Compound  System  Theory  Remark  ¹⁷O quadrupolar coupling constant C_Q [MHz]
amorphous InGaZnO$_{4}$ with a low mass density of 4.75 g cm⁻³  O atom (bonded to 1 In, 1 Ga and 1 Zn; to 2 In, 1 Ga and 1 Zn without the defect; 2.92 Å from the defect) at an O vacancy holding one H (charge +1; as H on metal; the missing O was bonded to 3 In; nearest metals In at 1.9 Å, In at 2.1 Å, In at 2.1 Å, Zn at 3.2 Å and Zn at 3.4 Å)  LAK on r²SCAN geometries  such values missed their lab check; a learned potential made the glass  3.85